First-principles data

[B2GP-PLYP-D3(BJ)//ωB97X-D3(BJ)] gaseous TeCl(NCO), name: chloro(isocyanato)tellurium (remark: not checked against measurements): vertical ionization energy = 8.70 eV, first adiabatic ionization energy = 8.61 eV, EA (vertical) = 0.86 eV, adiabatic electron affinity (EA_a) = 2.69 eV, vertical detachment energy (VDE) of the anion = 3.81 eV